PBEsol gives the calcium cadmium oxide Ca2CdO3 (P-3m1, No. 164) (fixed Sr2CdO3 cell) a calculated minimum direct energy gap of 1.950 eV.
HSE06+D3(BJ) gives AsP3O4F4 (P1) (remark: doubtful: it relaxed to a cell whose proportions differ from the given one's by over 8%) a calculated band-gap energy of 5.23 eV.
r2SCAN gives the magnesium zinc oxide Mg3ZnO4 (P-43m, No. 215) a volume per atom of 11.8 Å³/atom.
LAK predicts that orthorhombic nickel germanide (biaxial ε_∥ = -1%, (001) plane) has a density of states within about 0.2 eV of the Fermi energy of 0.310 states/eV per atom.
GW (G0W0@HSE06) gives SiBr2Cl (C2/m) (at 0.5 GPa) a calculated band-gap energy of 7.17 eV.
r2SCAN predicts that MoCuAl (Fmmm) (on the lattice of RuCuAl) has a calculated band-gap energy of 0.00 eV.
r2SCAN predicts that CdHgS2 (C2) (+2.4% biaxial strain in the (010) plane, other dimensions held) has a strain energy of 7.089 meV/atom and an average of the two in-plane principal stresses (tension taken as positive) of 1.925 GPa.
PBEsol gives Rb5HBr3F (Cm, No. 8) a ΔH_f of -1.64 eV/atom.